{"formula": "oxygen-deficient tetragonal ZrO₂ (P42/nmc), 4.69% of O sites vacant with no charge compensation", "case": "Zr₃₂O₆₁ supercell, cell shape and volume relaxed to zero stress", "xc": "r²SCAN+rVV10", "effective CN of Zr": 6.5, "mean bond distance of Zr to its bonded neighbours [Å]": 2.157, "effective CN of O": 3.4, "mean bond distance of O to its bonded neighbours [Å]": 2.156}
{"formula": "ZrO₂ with the monoclinic P21/c crystal structure", "case": "ε_xx = ε_yy = +2% referred to the polar phase's (101) plane, this phase's own lowest-energy orientation", "xc": "r²SCAN+rVV10", "effective CN of Zr": 6.7, "mean bond distance of Zr to its bonded neighbours [Å]": 2.126, "effective CN of O": 3.4, "mean bond distance of O to its bonded neighbours [Å]": 2.122}